Computed values

Crystal	Space group	Case	Method	Density of states within about 0.2 eV of the Fermi level [states/eV per atom]
W₂B₃	Cmcm	in the Cr₂B₃ lattice	HSE	0.259